With HSE06 (partly with r²SCAN force constants) + T-matrix, we obtain for yttrium incorporated on the gallium sublattice in corundum-type gallium oxide (neutral) (remark: not checked against measurements) a lowest resonant phonon-scattering frequency (sharp or broad, from the scattering phase shifts) of 3.3 THz. Calculations on silver incorporated on the silicon sublattice in 4H-silicon carbide in P63mc (4H polytype, hexagonal (h) Si site, neutral, 3 unpaired electrons) with HSE06 (partly with r²SCAN force constants) + T-matrix (remark: not checked against measurements; leaves out scattering by the defect's spin or reorientation; from a small supercell, whose images affect the defect strongly) yield a lowest resonant phonon-scattering frequency (sharp or broad, from the scattering phase shifts) of 3.8 THz. With PBEsol (partly with r²SCAN force constants) + T-matrix, we obtain for a nitrogen interstitial in carbon in Fd-3m (charge +1) (remark: not checked against measurements; from a small supercell, whose images affect the defect strongly; the force constants are rough) a lowest resonant phonon-scattering frequency (sharp or broad, from the scattering phase shifts) of 9.1 THz. Calculations on chromium incorporated on the boron sublattice in zinc-blende boron phosphide (neutral, 3 unpaired electrons) with HSE06 (partly with r²SCAN force constants) + T-matrix (remark: not checked against measurements; leaves out scattering by the defect's spin or reorientation; rough, as its electronic state depends on the k-points; rough, as an atom is too loosely held to be harmonic) yield a lowest resonant phonon-scattering frequency (sharp or broad, from the scattering phase shifts) of 1.0 THz.